DFT results

Q: What does vdW-DF3-opt2 give for P substituting for Se (site 3 of 5) in TiSn4S5Se5 (P3m1) (1 in 15) (remark: doubtful: it includes the strain energy of another functional's geometry)?
A: The substitution energy is 1.6 eV.

Q: What does MACE-MPA-0 (machine-learned potential) give for TaNbCo4 (#36)?
A: The energy relative to the composition-weighted average of TaCo2 and NbCo2 in their P63/mmc forms is -4.873 meV/atom.